Calculated properties

| formula | system | theory | net spin on all the B atoms [electrons] | net spin on all the N atoms [electrons] | net spin on all the Si atoms [electrons] |
|---|---|---|---|---|---|
| hexagonal BN | vacancy–Si defect pair (VB–SiB), charge state -3, total spin S = 1/2, near-C1 symmetry, experimental lattice constants | DFT-HSE06 | 0.16 | 0.28 | 0.55 |